DFT results

crystal  case  theory  remark  shortest bond length between an O atom of the adsorbate and an Ti atom of the surface [Å]  maximum adsorption-induced Si–O bond length change [Å]  maximum adsorption-induced C–O bond length change [Å]
Si(OEt)4 adsorbed on bare Ti(0001)  coverage 0.84 per nm², intact  r2SCAN+rVV10  the slab's magnetism is unchecked; the slab's magnetism is probably much exaggerated; at best metastable, as a reacted form is lower in r2SCAN+rVV10  2.08  0.103  0.028